Sr2CaFe3Si6 [#12] was studied in DFT (PBEsol), where its density equals 4.296 g/cm³, its mean distance to the nearest neighbour equals 2.507 Å, its lattice constant a equals 6.731 Å, its lattice constant b equals 11.66 Å, its lattice constant c equals 5.877 Å and its β of the conventional cell equals 112.4 °.

Within r2SCAN meta-GGA, Na2YGaS4 [#82] is found to have a density of 2.622 g/cm³, a mean distance to the nearest neighbour of 2.454 Å, a lattice constant a of 6.439 Å and a mean distance from the Y site to its 4 nearest neighbours of 2.603 Å.

CaAg3Al2 [Cmmm] was studied in r2SCAN meta-GGA, where its density equals 5.924 g/cm³, its mean distance to the nearest neighbour equals 2.774 Å, its lattice constant a equals 5.357 Å, its lattice constant b equals 9.719 Å, its lattice constant c equals 4.497 Å and its mean distance from the Al site to its 8 nearest neighbours equals 2.715 Å.

Nb3Rh [#123] was studied in r2SCAN meta-GGA, where its density equals 9.441 g/cm³, its mean distance to the nearest neighbour equals 2.794 Å, its lattice constant a equals 4.531 Å, its lattice constant c equals 3.269 Å and its shortest distance from Rh to another atom equals 2.794 Å.

Within r2SCAN meta-GGA, TiAg2In [#216] is found to have a density of 8.700 g/cm³, a mean distance to the nearest neighbour of 2.863 Å, a lattice constant a of 6.611 Å and a mean distance from the Ti site to its 8 nearest neighbours of 2.863 Å.

CaMg3Te4 [#215] was studied in r2SCAN meta-GGA, where its density equals 3.568 g/cm³, its mean distance to the nearest neighbour equals 2.844 Å, its lattice constant a equals 6.620 Å, its mean distance from Mg to its 4 nearest neighbours equals 2.818 Å and its mean distance from Ca to its 4 nearest neighbours equals 3.025 Å.

Within r2SCAN meta-GGA, WNb2Al [#123] is found to have a density of 9.747 g/cm³, a mean distance to the nearest neighbour of 2.799 Å, a lattice constant a of 3.335 Å, a lattice constant c of 6.074 Å and a mean distance from the W site to its 14 nearest neighbours of 2.983 Å.

AgPd [#156] was studied in r2SCAN meta-GGA, where its density equals 11.13 g/cm³, its mean distance to the nearest neighbour equals 2.804 Å, its lattice constant a equals 2.820 Å, its lattice constant c equals 9.283 Å and its mean distance from the Ag site to its 12 nearest neighbours equals 2.843 Å.

Ba2Cu3S5 [Cmmm] was studied in DFT (PBEsol), where its density equals 4.512 g/cm³, its mean distance to the nearest neighbour equals 2.412 Å, its lattice constant a equals 4.582 Å, its lattice constant b equals 23.40 Å, its lattice constant c equals 4.294 Å and its mean distance from the S site to its first shell of neighbours equals 2.285 Å.

In3AlAs4 [#160] was studied in r2SCAN meta-GGA, where its density equals 5.156 g/cm³, its mean distance to the nearest neighbour equals 2.568 Å, its lattice constant a equals 4.241 Å, its lattice constant c equals 41.62 Å and its mean distance from the As site to its 4 nearest neighbours equals 2.600 Å.

Within r2SCAN meta-GGA, Y3LuO8 [#8] is found to have a density of 6.212 g/cm³, a mean distance to the nearest neighbour of 1.979 Å, a lattice constant a of 13.36 Å, a lattice constant b of 3.692 Å, a lattice constant c of 6.755 Å and a β of the conventional cell of 113.9 °.

Within rVV10, CdSn2I3Br3 [#8] is found to have a density of 4.929 g/cm³, a mean distance to the nearest neighbour of 3.005 Å, a lattice constant a of 15.17 Å, a lattice constant b of 4.372 Å, a lattice constant c of 10.04 Å and a β of the conventional cell of 101.0 °.

Cs2SI2Cl2Br2 [#69] was studied in r2SCAN meta-GGA, where its density equals 4.030 g/cm³, its mean distance to the nearest neighbour equals 2.799 Å, its lattice constant a equals 9.016 Å, its lattice constant b equals 11.87 Å, its lattice constant c equals 12.05 Å and its mean distance from Cl to its nearest neighbour equals 2.348 Å.

CaY2InO [P4/mmm] was studied in r2SCAN meta-GGA, where its density equals 5.276 g/cm³, its mean distance to the nearest neighbour equals 2.592 Å, its lattice constant a equals 4.787 Å, its lattice constant c equals 4.789 Å and its mean distance from the O site to its 6 nearest neighbours equals 2.394 Å.

Within HSE06 hybrid DFT, K2AgAuH6 [#139] is found to have a density of 4.268 g/cm³, a mean distance to the nearest neighbour of 1.930 Å, a lattice constant a of 5.826 Å, a lattice constant c of 8.921 Å, a mean distance from Au to its 2 nearest neighbours of 1.645 Å and a mean distance from Ag to its 2 nearest neighbours of 1.719 Å.

Within HSE06 hybrid DFT, Pb2Mg2SeSTe2 [#6] is found to have a density of 6.356 g/cm³, a mean distance to the nearest neighbour of 2.829 Å, a lattice constant a of 7.283 Å, a lattice constant b of 4.194 Å, a lattice constant c of 7.482 Å and a β of the conventional cell of 108.6 °.

TiNiP [P63/mmc] was studied in r2SCAN meta-GGA, where its density equals 5.807 g/cm³, its mean distance to the nearest neighbour equals 2.312 Å, its lattice constant a equals 3.660 Å, its lattice constant c equals 6.779 Å and its mean distance from the Ti site to its 12 nearest neighbours equals 2.709 Å.

CuIn3N2S2 [#115] was studied in r2SCAN meta-GGA, where its density equals 5.706 g/cm³, its mean distance to the nearest neighbour equals 2.224 Å, its lattice constant a equals 3.713 Å, its lattice constant c equals 10.56 Å and its mean distance from the N site to its 4 nearest neighbours equals 2.193 Å.

Within HSE06 hybrid DFT, YInF6 [Fm-3m] is found to have a density of 3.443 g/cm³, a mean distance to the nearest neighbour of 2.090 Å, a lattice constant a of 8.494 Å and a mean distance from the In site to its 6 nearest neighbours of 2.078 Å.

Pt3AuInSn [P3m1] was studied in r2SCAN meta-GGA, where its density equals 16.12 g/cm³, its mean distance to the nearest neighbour equals 2.727 Å, its lattice constant a equals 4.600 Å, its lattice constant c equals 5.708 Å and its mean distance from the Pt site to its first shell of neighbours equals 2.926 Å.

Within r2SCAN meta-GGA, B4AsSb3 [#160] is found to have a density of 5.902 g/cm³, a mean distance to the nearest neighbour of 2.191 Å, a lattice constant a of 3.637 Å, a lattice constant c of 35.61 Å and a mean distance from the B site to its 4 nearest neighbours of 2.227 Å.

Within HSE06 hybrid DFT, Rb3BrI2 [#164] is found to have a density of 3.376 g/cm³, a mean distance to the nearest neighbour of 3.619 Å, a lattice constant a of 5.147 Å, a lattice constant c of 12.65 Å and a mean distance from the Rb site to its 6 nearest neighbours of 3.645 Å.

PdCu5 [P-62m] was studied in r2SCAN meta-GGA, where its density equals 9.692 g/cm³, its mean distance to the nearest neighbour equals 2.557 Å, its lattice constant a equals 4.466 Å, its lattice constant c equals 4.207 Å and its mean distance from the Cu site to its 12 nearest neighbours equals 2.576 Å.

HfW2VC4 [#139] was studied in r2SCAN meta-GGA, where its density equals 12.76 g/cm³, its mean distance to the nearest neighbour equals 2.156 Å, its lattice constant a equals 4.393 Å, its lattice constant c equals 8.699 Å and its mean distance from the W site to its 6 nearest neighbours equals 2.190 Å.